Calculated properties

compound  space group  system  method  remark  result
Ca3Pt2Rh2Ge4  Immm  neutral Rh-on-Ge antisite (3-fold site), 33-atom cell  r2SCAN+SOC  -  DOS near E$_F$ (about ±0.4 eV) 0.397 states/eV per atom
BaAu$_2$GaSi  Cmme, orthorhombic  Ni$_\text{Au}$ defect (4-fold site), substituted fraction x = 1/12  BEEF-vdW  -  DOS near E$_F$ (about ±0.4 eV) 0.529 states/eV per atom
Ge$_2$BiGaTe$_5$  R3m, rhombohedral  -  HSE06 hybrid DFT  -  DOS near E$_F$ (about ±0.4 eV) 0.249 states/eV per atom
HfCu$_2$  P6/mmm, hexagonal  Ag$_\text{Cu}$ defect, substituted fraction x = 1/24  vdW-DF2  -  DOS near E$_F$ (about ±0.4 eV) 0.551 states/eV per atom
Ta$_3$MnGa$_2$C$_2$  P3m1, trigonal  -  HSE06 hybrid DFT  -  DOS near E$_F$ (about ±0.4 eV) 0.245 states/eV per atom; degree of spin polarisation around E$_F$ 8.37 %; largest local spin magnetic moment μ$_{spin}$ 3.670 Bohr magnetons
CaCu2Zn3  P6/mmm  neutral Zn-on-Cu antisite, 36-atom cell  r2SCAN meta-GGA  -  DOS near E$_F$ (about ±0.4 eV) 0.419 states/eV per atom
V6Cr5In  Immm  -  DFT (PBEsol)  -  DOS near E$_F$ (about ±0.4 eV) 0.902 states/eV per atom
Zr$_2$Ir$_2$CoNiAl$_2$  P-4m2, tetragonal  Cu$_\text{Ni}$ defect, substituted fraction x = 1/4  r2SCAN meta-GGA  -  DOS near E$_F$ (about ±0.4 eV) 0.422 states/eV per atom; degree of spin polarisation around E$_F$ 37.51 %; largest local spin magnetic moment μ$_{spin}$ 1.484 Bohr magnetons
Ru2GeSi  Fm-3m  Co substituting for Ru, 1 in 16  TM  -  DOS near E$_F$ (about ±0.4 eV) 0.282 states/eV per atom
Ti2InN  P63/mmc  Ru substituting for Ti, 1 in 16  r2SCAN meta-GGA  -  DOS near E$_F$ (about ±0.4 eV) 0.514 states/eV per atom
ordered Hf$_{0.25}$Zr$_{0.25}$Ti$_{0.5}$N  P4/mmm, tetragonal  Ge$_\text{Ti}$ defect, substituted fraction x = 1/8  DFT (PBEsol)  -  DOS near E$_F$ (about ±0.4 eV) 0.391 states/eV per atom
YCuAl  P-62m, hexagonal  -  DFT-LDA  -  DOS near E$_F$ (about ±0.4 eV) 0.565 states/eV per atom
Nb$_3$Si$_5$C$_8$  P3m1, trigonal  Sb$_\text{Si}$ defect (site 5 of 5), 20% Sb-doped  r2SCAN meta-GGA  -  DOS near E$_F$ (about ±0.4 eV) 0.284 states/eV per atom
InBi (indium monobismuthide)  P4/nmm, tetragonal  Li$_\text{In}$ defect, substituted fraction x = 1/16  DFT (PBEsol)  -  DOS near E$_F$ (about ±0.4 eV) 0.388 states/eV per atom
La$_5$Zn$_2$Sn  I4/mcm, tetragonal  In$_\text{Zn}$ defect, substituted fraction x = 1/8  WC  -  DOS near E$_F$ (about ±0.4 eV) 1.275 states/eV per atom
BaLaZrTiN$_5$  I4/mmm, tetragonal  -  DFT (PBEsol)  -  DOS near E$_F$ (about ±0.4 eV) 0.537 states/eV per atom; mixing enthalpy with respect to P4/mmm BaLaTi$_2$N$_5$ and P4/mmm BaLaZr$_2$N$_5$ 3.218 meV per atom
PtIn2  Fm-3m  -  vdW-DF-cx  doubtful: the k-mesh, or the interpolation on it, may be too coarse  DOS near E$_F$ (about ±0.4 eV) 0.422 states/eV per atom
1T-SiTe2  P-3m1  -  HSE06 hybrid DFT  doubtful  DOS near E$_F$ (about ±0.4 eV) 0.282 states/eV per atom
HfTa$_3$C$_2$  P-3m1, trigonal  -  r2SCAN+SOC  -  DOS near E$_F$ (about ±0.4 eV) 0.467 states/eV per atom
tetragonal AgTi$_{2}$ZrN  P4/mmm, No. 123  -  HSE06 hybrid DFT  -  DOS near E$_F$ (about ±0.4 eV) 0.508 states/eV per atom; polycrystalline shear modulus in the Voigt-Reuss-Hill approximation 100.8 GPa; E$_{VRH}$ 253.4 GPa; elastic tensor component C$_{11}$ 324.5 GPa; elastic tensor component C$_{12}$ 113.3 GPa; elastic tensor component C$_{13}$ 82.13 GPa
U$_4$Re$_7$Si$_6$  Im-3m, cubic  Vac$_\text{U}$ (q = 0) defect, simulation box of 34 atoms  r2SCAN meta-GGA  -  DOS near E$_F$ (about ±0.4 eV) 0.786 states/eV per atom
V$_4$Pt$_5$Pd  P4/mmm, tetragonal  Ir$_\text{Pt}$ defect (site 3 of 3), 20% Ir-doped  HSE06 hybrid DFT  -  DOS near E$_F$ (about ±0.4 eV) 0.527 states/eV per atom
ScNi$_2$  Fd-3m, cubic  Nb$_\text{Sc}$ defect, substituted fraction x = 1/8  DFT-LDA  -  DOS near E$_F$ (about ±0.4 eV) 0.878 states/eV per atom
Sr$_3$AuIn$_3$Ge$_2$  P31m, trigonal  In$_\text{Ge}$ (q = 0) defect, simulation box of 27 atoms  EV93  -  DOS near E$_F$ (about ±0.4 eV) 0.315 states/eV per atom